Calculated properties

optB88-vdW//rev-vdW-DF2 predicts that CH3Cl adsorbed on the (110) facet of Al3Ti with Al as the terminating layer (remark: the same calculation in rev-vdW-DF2 missed its lab check on binding energies) has a ΔG_ads (harmonic approximation, 200 °C, 10 Pa) of 0.67 eV, a ΔG_ads (harmonic approximation, 300 °C, 10 Pa) of 0.87 eV and a ΔG_ads (harmonic approximation, 400 °C, 10 Pa) of 1.07 eV.
optB88-vdW//rev-vdW-DF2 gives Ir(cod)Cp adsorbed on Ir(211) (cod: 1,5-cyclooctadiene) (remark: the same calculation in rev-vdW-DF2 missed its lab check on binding energies) a ΔG_ads (harmonic approximation, 200 °C, 10 Pa) of -0.82 eV, a ΔG_ads (harmonic approximation, 300 °C, 10 Pa) of -0.53 eV and a ΔG_ads (harmonic approximation, 400 °C, 10 Pa) of -0.24 eV.
rev-vdW-DF2 predicts that Zn(C2H5)2* on Ni(111) (remark: this method missed its lab check on binding energies; some starts fell apart, so it may be short-lived) has a ΔG_ads (harmonic approximation, 200 °C, 10 Pa) of 0.07 eV, a ΔG_ads (harmonic approximation, 300 °C, 10 Pa) of 0.33 eV and a ΔG_ads (harmonic approximation, 400 °C, 10 Pa) of 0.58 eV.
optB88-vdW//rev-vdW-DF2 gives WOF* on W(110) (remark: the same calculation in rev-vdW-DF2 missed its lab check on binding energies) a ΔG_ads (harmonic approximation, 200 °C, 10 Pa) of -4.83 eV, a ΔG_ads (harmonic approximation, 300 °C, 10 Pa) of -4.54 eV and a ΔG_ads (harmonic approximation, 400 °C, 10 Pa) of -4.25 eV.
r²SCAN+rVV10//rev-vdW-DF2 gives CH2NCCH(ads) on CoAl(110) with Al/Co termination (remark: the same calculation in rev-vdW-DF2 missed its lab check on binding energies; the slab's lower magnetic state isn't used) a ΔG_ads (harmonic approximation, 200 °C, 10 Pa) of -2.45 eV, a ΔG_ads (harmonic approximation, 300 °C, 10 Pa) of -2.15 eV and a ΔG_ads (harmonic approximation, 400 °C, 10 Pa) of -1.85 eV.
optB88-vdW//rev-vdW-DF2 predicts that MoCl3 adsorbed on Si-terminated hexagonal MoSi2(10-11) (remark: the same calculation in rev-vdW-DF2 missed its lab check on binding energies; the surface itself rearranges; some starts fell apart, so it may be short-lived) has a ΔG_ads (harmonic approximation, 200 °C, 10 Pa) of -2.27 eV, a ΔG_ads (harmonic approximation, 300 °C, 10 Pa) of -1.97 eV and a ΔG_ads (harmonic approximation, 400 °C, 10 Pa) of -1.68 eV.
optB88-vdW//rev-vdW-DF2 predicts that BF3 adsorbed on Mo(110) (remark: the same calculation in rev-vdW-DF2 missed its lab check on binding energies) has a ΔG_ads (harmonic approximation, 200 °C, 10 Pa) of 0.52 eV, a ΔG_ads (harmonic approximation, 300 °C, 10 Pa) of 0.76 eV and a ΔG_ads (harmonic approximation, 400 °C, 10 Pa) of 1.00 eV.
r²SCAN+rVV10//rev-vdW-DF2 predicts that Si2H6(ads) on CoSi(100) with Co/Si termination (remark: the same calculation in rev-vdW-DF2 missed its lab check on binding energies; some starts fell apart, so it may be short-lived; the slab's lower magnetic state isn't used) has a ΔG_ads (harmonic approximation, 200 °C, 10 Pa) of -1.41 eV, a ΔG_ads (harmonic approximation, 300 °C, 10 Pa) of -1.15 eV and a ΔG_ads (harmonic approximation, 400 °C, 10 Pa) of -0.89 eV.
rev-vdW-DF2 gives SiI2 adsorbed on Si-terminated IrSi(011) (axes b < a < c) (remark: this method missed its lab check on binding energies) a ΔG_ads (harmonic approximation, 200 °C, 10 Pa) of -1.94 eV, a ΔG_ads (harmonic approximation, 300 °C, 10 Pa) of -1.67 eV and a ΔG_ads (harmonic approximation, 400 °C, 10 Pa) of -1.40 eV.
r²SCAN+rVV10//rev-vdW-DF2 predicts that surface-bound SiF2 on silicon-terminated C54-TiSi2(111) (remark: the same calculation in rev-vdW-DF2 missed its lab check on binding energies) has a ΔG_ads (harmonic approximation, 200 °C, 10 Pa) of -0.74 eV, a ΔG_ads (harmonic approximation, 300 °C, 10 Pa) of -0.49 eV and a ΔG_ads (harmonic approximation, 400 °C, 10 Pa) of -0.25 eV.
r²SCAN+rVV10//rev-vdW-DF2 predicts that CH2CNH(ads) on HfN(100) with Hf/N termination (remark: the same calculation in rev-vdW-DF2 missed its lab check on binding energies) has a ΔG_ads (harmonic approximation, 200 °C, 10 Pa) of -1.65 eV, a ΔG_ads (harmonic approximation, 300 °C, 10 Pa) of -1.37 eV and a ΔG_ads (harmonic approximation, 400 °C, 10 Pa) of -1.09 eV.
r²SCAN+rVV10//rev-vdW-DF2 predicts that TaBr3 adsorbed on Al-terminated Al3Ta(110) (remark: the same calculation in rev-vdW-DF2 missed its lab check on binding energies) has a ΔG_ads (harmonic approximation, 200 °C, 10 Pa) of -2.59 eV, a ΔG_ads (harmonic approximation, 300 °C, 10 Pa) of -2.30 eV and a ΔG_ads (harmonic approximation, 400 °C, 10 Pa) of -2.00 eV.
optB88-vdW//rev-vdW-DF2 gives CH3CH(CH3)CH2CH(CH3)CH3* on Ru(10-11) (remark: the same calculation in rev-vdW-DF2 missed its lab check on binding energies) a ΔG_ads (harmonic approximation, 200 °C, 10 Pa) of 0.32 eV, a ΔG_ads (harmonic approximation, 300 °C, 10 Pa) of 0.58 eV and a ΔG_ads (harmonic approximation, 400 °C, 10 Pa) of 0.83 eV.
optB88-vdW//rev-vdW-DF2 predicts that SiHI3 on Si-terminated TiSi(210) (b < c < a setting) (remark: the same calculation in rev-vdW-DF2 missed its lab check on binding energies; an adsorbate has partly split; some starts fell apart, so it may be short-lived) has a ΔG_ads (harmonic approximation, 200 °C, 10 Pa) of -0.88 eV, a ΔG_ads (harmonic approximation, 300 °C, 10 Pa) of -0.62 eV and a ΔG_ads (harmonic approximation, 400 °C, 10 Pa) of -0.36 eV.
rev-vdW-DF2 gives Al(N(CH3)2)2(acac)* on Al–Rh-terminated RhAl(110) (acac: acetylacetonate) (remark: this method missed its lab check on binding energies) a ΔG_ads (harmonic approximation, 200 °C, 10 Pa) of -0.51 eV, a ΔG_ads (harmonic approximation, 300 °C, 10 Pa) of -0.13 eV and a ΔG_ads (harmonic approximation, 400 °C, 10 Pa) of 0.24 eV.
RPBE//rev-vdW-DF2 predicts that MoO2Cl adsorbed on the (110) facet of Mo5Si3 with Si as the terminating layer (remark: the same calculation in rev-vdW-DF2 missed its lab check on binding energies) has a ΔG_ads (harmonic approximation, 200 °C, 10 Pa) of -0.91 eV, a ΔG_ads (harmonic approximation, 300 °C, 10 Pa) of -0.60 eV and a ΔG_ads (harmonic approximation, 400 °C, 10 Pa) of -0.29 eV.
r²SCAN+rVV10//rev-vdW-DF2 gives CH3CCH adsorbed on Mo/N-terminated β-Mo2N(001) (remark: the same calculation in rev-vdW-DF2 missed its lab check on binding energies) a ΔG_ads (harmonic approximation, 200 °C, 10 Pa) of -1.70 eV, a ΔG_ads (harmonic approximation, 300 °C, 10 Pa) of -1.42 eV and a ΔG_ads (harmonic approximation, 400 °C, 10 Pa) of -1.15 eV.
optB88-vdW//rev-vdW-DF2 predicts that O3 adsorbed on Rh(211) (remark: the same calculation in rev-vdW-DF2 missed its lab check on binding energies; some starts fell apart, so it may be short-lived) has a ΔG_ads (harmonic approximation, 200 °C, 10 Pa) of -1.98 eV, a ΔG_ads (harmonic approximation, 300 °C, 10 Pa) of -1.75 eV and a ΔG_ads (harmonic approximation, 400 °C, 10 Pa) of -1.52 eV.
rev-vdW-DF2 predicts that AlH(CH3)Cl adsorbed on Al/Ni-terminated NiAl(110) (remark: this method missed its lab check on binding energies) has a ΔG_ads (harmonic approximation, 200 °C, 10 Pa) of -0.62 eV, a ΔG_ads (harmonic approximation, 300 °C, 10 Pa) of -0.36 eV and a ΔG_ads (harmonic approximation, 400 °C, 10 Pa) of -0.10 eV.
r²SCAN+rVV10//rev-vdW-DF2 gives SiF2(ads) on Ti5Si3(0001) with Si/Ti termination (remark: the same calculation in rev-vdW-DF2 missed its lab check on binding energies; run without spin, with rev-vdW-DF2's change with spin added; the program warned about an electronic state) a ΔG_ads (harmonic approximation, 200 °C, 10 Pa) of -1.71 eV, a ΔG_ads (harmonic approximation, 300 °C, 10 Pa) of -1.44 eV and a ΔG_ads (harmonic approximation, 400 °C, 10 Pa) of -1.18 eV.
optB88-vdW//rev-vdW-DF2 predicts that cyclo[CH(CH2CH3)CH2CH2CH2CH2] adsorbed on Al-terminated RuAl(100) (remark: the same calculation in rev-vdW-DF2 missed its lab check on binding energies) has a ΔG_ads (harmonic approximation, 200 °C, 10 Pa) of 0.56 eV, a ΔG_ads (harmonic approximation, 300 °C, 10 Pa) of 0.81 eV and a ΔG_ads (harmonic approximation, 400 °C, 10 Pa) of 1.06 eV.
optB88-vdW//rev-vdW-DF2 gives CH3NH2 on Ni-terminated δ-Ni2Si(100), indexed with b < a < c (remark: the same calculation in rev-vdW-DF2 missed its lab check on binding energies) a ΔG_ads (harmonic approximation, 200 °C, 10 Pa) of -0.20 eV, a ΔG_ads (harmonic approximation, 300 °C, 10 Pa) of 0.04 eV and a ΔG_ads (harmonic approximation, 400 °C, 10 Pa) of 0.28 eV.
r²SCAN+rVV10//rev-vdW-DF2 predicts that SiF4 adsorbed on the (111) facet of NiSi2 with Si as the terminating layer (remark: the same calculation in rev-vdW-DF2 missed its lab check on binding energies) has a ΔG_ads (harmonic approximation, 200 °C, 10 Pa) of 0.83 eV, a ΔG_ads (harmonic approximation, 300 °C, 10 Pa) of 1.04 eV and a ΔG_ads (harmonic approximation, 400 °C, 10 Pa) of 1.24 eV.
rev-vdW-DF2 gives adsorbed CH3CH2CH2CH3 on the Al-terminated γ-TiAl(110) surface (remark: this method missed its lab check on binding energies) a ΔG_ads (harmonic approximation, 200 °C, 10 Pa) of 0.77 eV, a ΔG_ads (harmonic approximation, 300 °C, 10 Pa) of 0.99 eV and a ΔG_ads (harmonic approximation, 400 °C, 10 Pa) of 1.21 eV.